Simulation summary

Task: estimate the DFT (LDA) result for ZrO₂ (Pca2₁) doped with Ge at 6.25% of the cation sublattice (epitaxially strained to the (111) plane of the polar phase at +2% biaxial strain, in its own lowest-energy orientation, single Zr₃₀Ge₂O₆₄ SQS) (remark: not checked against measurements; the polar phase is strongly distorted; the best-oriented polar phase is strongly distorted).
Answer: film energy relative to the polar orthorhombic phase (Pca2_1) film 0.0 meV per formula unit

Q: What does harmonic transition-state theory on RPBE//rev-vdW-DF2 give for the reaction Ir(acac)3* → Ir(CH3C(O)CC(CH3)O)(acac)2* + H* on Ir(111) (acac: acetylacetonate)?
A: The log10 of the reverse reaction rate per site in s⁻¹ at unit coverages and 300 °C is 9.3 and the log10 of the reactive uptake coefficient per gas-surface collision at T = 300 °C is -26.2.

Task: estimate the LAK on r²SCAN geometries result for an O atom (bonded to 2 In, 1 Ga and 1 Zn; 2.85 Å from the defect) at an O vacancy holding one H (charge -1; as H on metal; the missing O was bonded to 1 In, 1 Ga and 1 Zn; nearest metals Zn at 1.6 Å, Ga at 2.0 Å, In at 2.5 Å, Ga at 3.2 Å and Zn at 3.7 Å) in amorphous InGaZnO₄ with a low mass density of 4.75 g cm⁻³ (remark: such values missed their lab check; a learned potential made the glass; metals trap two of the electrons, and in HSE06 such forms are almost never as stable as charge +1).
Answer: ¹⁷O quadrupolar coupling constant C_Q 3.03 MHz

Task: estimate the LAK on r²SCAN geometries result for an O atom (bonded to 2 In and 2 Ga; 3.06 Å from the defect) at an O vacancy holding one H (charge -1; as H on metal; the missing O was bonded to 1 In and 2 Ga; nearest metals In at 1.5 Å, Ga at 1.7 Å, Ga at 2.7 Å, Ga at 3.5 Å and In at 3.7 Å) in amorphous ternary oxide containing indium and gallium in a mole ratio of 1 to 1 (remark: such values missed their lab check; a learned potential made the glass; metals trap two of the electrons, and in HSE06 such forms are almost never as stable as charge +1).
Answer: ¹⁷O quadrupolar coupling constant C_Q -2.54 MHz

Q: What does r²SCAN+rVV10//rev-vdW-DF2 give for Al* on Al-terminated Al₃Ta(110) (surface cell area 1.4 nm²) (remark: not checked against measurements; lies above a mixture of thinner and denser layers in rev-vdW-DF2)?
A: The adlayer formation energy per adsorbate at 2.2/nm², with bulk Al as the reference state is 0.30 eV, the adlayer formation energy per adsorbate at 4.3/nm², with bulk Al as the reference state is 0.20 eV, the adlayer formation energy per adsorbate at 6.5/nm², with bulk Al as the reference state is 0.17 eV, the adlayer formation energy per adsorbate at 8.6/nm², with bulk Al as the reference state is 0.09 eV, the adlayer formation energy per adsorbate at 10.8/nm², with bulk Al as the reference state is 0.11 eV and the adlayer formation energy per adsorbate at 12.9/nm², with bulk Al as the reference state is 0.10 eV.

Q: What does HSE06 on r²SCAN geometries give for an O atom (bonded to 2 In and 2 Zn; 2.53 Å from the defect) at an O vacancy holding one H (charge -1; as H on metal; the missing O was bonded to 3 In and 1 Zn; nearest metals In at 1.7 Å, Zn at 2.0 Å, Zn at 2.2 Å, Zn at 2.7 Å and Zn at 3.0 Å) in amorphous ternary oxide containing indium and zinc in a mole ratio of 1 to 3 (remark: such values missed their lab check; a learned potential made the glass; it may ionize in a larger cell; metals trap two of the electrons, and in HSE06 such forms are almost never as stable as charge +1)?
A: The ¹⁷O quadrupolar coupling constant C_Q is -2.98 MHz.

Q: What does PBE0-D3(BJ)//ωB97X-D3(BJ) give for the gas-phase dissociative electron attachment e⁻ + BMe2Cl → BMe2⁻ + Cl (remark: not checked against measurements)?
A: The 0 K thermochemical threshold energy is 5.39 eV.

Task: estimate the ωB97M-V/SMD//B3LYP-D4 with no outer waters result for the [MoCl₂(H₂O)₄]⁺ cation in water (quartet state, octahedral geometry).
Answer: HOMO energy level (E_HOMO) -8.861 eV, ε_LUMO (orbital may be diffuse) 0.349 eV, implicit solvation energy -349.4 kJ mol⁻¹ and μ (center-of-mass origin) 4.27 D

Q: What does r²SCAN-D4//PBE0-D3(BJ) give for the gas-phase reaction Hf(NMe2)3(NEt2) → HfH(NMe2)3 + EtN=CHMe (remark: not checked against measurements)?
A: The enthalpy change of the reaction at 298 K is 171.0 kJ mol⁻¹.

Task: estimate the DFT-r2SCAN result for off-center O on Hf's site in HfSi2 (space group Cmcm) (remark: not checked against measurements).
Answer: ΔE_f relative to the most stable O site (Hf-rich limit set by E_f = 0 for a native defect) 2.25 eV, ΔE_f relative to the most stable O site (Si-rich limit set by E_f = 0 for a native defect) 0.00 eV and formation energy relative to the most stable O site, at the midpoint of the chemical potential range 0.87 eV

Task: estimate the LAK on r²SCAN geometries result for an In atom (bonded to 6 O; 3.55 Å from the defect) at an O vacancy (charge +2; the missing O was bonded to 1 In and 2 Ga; nearest metals Ga at 2.2 Å, In at 2.6 Å, Ga at 3.0 Å, Zn at 3.4 Å and In at 3.5 Å) in amorphous multicomponent oxide with In, Ga and Zn cations in a mole ratio of 1:3:2 (remark: such values missed their lab check, which had only other elements; a learned potential made the glass; includes a lasting rearrangement of the glass).
Answer: indium-115 quadrupolar coupling C_Q 124 MHz

Q: What does rev-vdW-DF2//r²SCAN+rVV10 give for the etch step *OH + *OH → *O + H2O(g) (H2O forming from OH and a neighbouring OH; once the site has reacted with 2 HF) on α-Al₂O₃ (0001), clean surface (1.37 nm² surface cell) (remark: not checked against measurements; a better way to the gas may need less; the initial surface may have a lower form)?
A: The E_a,overall (largest rise from any state to a later one, incl. desorption) is 2.54 eV.

Task: estimate the DFT (LDA) result for perovskite SrHfO₃ with 1 Sr substituting for Hf and 1 O vacancy per 8 formula units (minimum-energy configuration among those sampled, fully optimized, P1 symmetry, a ≤ b ≤ c in pseudocubic notation) (remark: the same calculation in PBEsol on the r2SCAN+rVV10 structure missed its lab check).
Answer: electronic contribution to the permittivity along a 4.35, ε_∞ (E ∥ b) 4.33 and high-frequency relative permittivity parallel to the c axis 4.31

Task: estimate the transition-state theory on rev-vdW-DF2//r²SCAN+rVV10 result for the reaction SiH3CH3(g) → SiH3* + CH3* (dissociative adsorption) at two bonded surface atoms (bare Ge and bare Ge) on H-covered Ge(110) surface, apart from the reacting sites (1.36 nm² surface cell) (remark: r2SCAN+rVV10 missed its lab check on barriers).
Answer: decadic logarithm of the rate per available site in 1/s, from the gas phase over the barrier, at 1 Torr and 300 °C -10.9, decadic logarithm of the rate per available site in 1/s, from the gas phase over the barrier, at 1 Torr and 400 °C -9.1, decadic logarithm of the rate per available site in 1/s, from the gas phase over the barrier, at 1 Torr and 500 °C -7.7, log10 of the surface reaction rate constant in s⁻¹, starting from the adsorbed state, at 300 °C -3.3, log10 of the surface reaction rate constant in s⁻¹, starting from the adsorbed state, at 400 °C -1.0 and log10 of the surface reaction rate constant in s⁻¹, starting from the adsorbed state, at 500 °C 0.6

Task: estimate the DFT-r2SCAN result for an O atom (bonded to 3 Ga; 3.18 Å from the defect) at an O vacancy holding two H (charge +2; as one H on metal and a hydroxyl; the missing O was bonded to 1 In and 2 Ga; nearest metals Ga at 1.6 Å, Ga at 2.0 Å, In at 2.6 Å, Ga at 3.2 Å and Ga at 3.3 Å) in amorphous multicomponent oxide with In, Ga and Zn cations in a mole ratio of 1:4:1 (remark: not checked against measurements; a learned potential made the glass; without the cell's charged background, about 0.2 eV higher per unit of positive charge; with the core hole its sign may differ).
Answer: initial-state oxygen 1s core-electron binding energy minus its mean value in the film without defects -0.14 eV and O 1s binding energy shift in the initial-state approximation, relative to the same atom without the defect 0.21 eV

Task: estimate the RPBE on rescaled r²SCAN geometries result for fluorine trapped by the nickel vacancy in orthorhombic NiSi (space group Pnma) (nearest neighbors of F: 2 Si) (remark: not checked against measurements).
Answer: interstitial F–vacancy binding energy without zero-point correction (positive = attractive) 1.74 eV and energy released when the vacancy captures an interstitial F atom (positive if exothermic, with r²SCAN zero-point correction) 1.75 eV